{"compound": "TiB2", "space_group": "P6/mmm", "system": "interstitial tantalum (Ta_{i}) diffusion", "method": "r2SCAN meta-GGA", "remark": "not checked against measurements; may not be converged with the cell's size", "solution energy at the highest saddle (against bulk Ta) [eV]": 15.34}